{"compound": "aqueous reaction between the HF2⁻ anion and Si(SiH3)3-H (a cluster analogue of silicon) that breaks the Si–H bond", "system": "6 additional explicit water molecules, 1 M etchant, direct pathway without an adduct, not the lowest path found", "method": "ωB97M-V/SMD//B3LYP-D4", "remark": "this method missed its lab check", "Gibbs energy barrier at 25 °C (largest rise from the reactants or any minimum reached first) [kJ/mol]": 106.7}
{"compound": "α-quartz silica", "system": "pair made of a substitutional Mg impurity at the Si site and a substitutional Ga impurity at the Si site, charge 0, spin 1/2, about C1 symmetry, nucleus: Ga with 4 O at 1.74 to 2.21 Å, part of the defect, 3.55 Å from the atom with the most spin", "method": "DD-PBE0 on HSE06 geometries", "quadrupole coupling eQVzz/h of ⁶⁹Ga [MHz]": 74.2, "net spin on the atom (in its Voronoi cell) [electrons]": 0.000}